Compound; Space group; Case; Functional; Remark; Result
PTaO4; Cmmm; -; r²SCAN; -; volume 9.5 Å³/atom
WSiC2; P3m1; -3.6% biaxial strain in the (0001) plane; PBEsol+SOC; -; calculated band gap 0.00 eV
Mn2PCl; P4mm; -; rev-vdW-DF2; -; formation energy -0.22 eV/atom
AlB3As4; Amm2; -; optB86b-vdW; doubtful; hole mass (harmonic mean over directions) 0.641 m_e